Simulation summary

## the aqueous oxidation of the Ge-Ge bond of GeH(SiH3)2-GeH3 (a cluster model of SiGe) by HO2⁻, 3 further explicit waters, etchant at 1 mol/L, multistep oxidation
ωB97M-V/C-PCM//B3LYP-D4 results
remark: this method missed its lab check
Gibbs energy of the reactant complex relative to the separated reactants (25 °C): 33.1 kJ/mol
Gibbs energy of the first transition state relative to the separated reactants (Ge-O forms and Ge-Ge breaks, 25 °C): 80.2 kJ/mol
Gibbs energy of the intermediate relative to the separated reactants (with the bond broken and nothing in its place, 25 °C): 62.3 kJ/mol
Gibbs energy of the second transition state relative to the separated reactants (Ge-O forms and O-O breaks, 25 °C): 115.7 kJ/mol
Gibbs energy of the product complex relative to the separated reactants (25 °C): -306.6 kJ/mol

## gas-phase dissociative ionization e⁻ + SbMe2(iPr) → SbMe(iPr)⁺ + CH3 + 2 e⁻
ωB97M-V//ωB97X-D3(BJ) results
remark: not checked against measurements
thermochemical threshold energy at 0 K: 9.75 eV